Simulation summary

## interstitial O near the interface of SiO2 on Si0.5Ge0.5(001) strained to Si, 0.3 Å into the amorphous SiO2 from interface 1, bonded to 2 Si at charge 0, bonded to 2 Si at charge -2
r2SCAN results
remark: one site in one model; shallow levels aren't counted
defect charge q stable over the whole Si0.5Ge0.5 bandgap: 0.00 e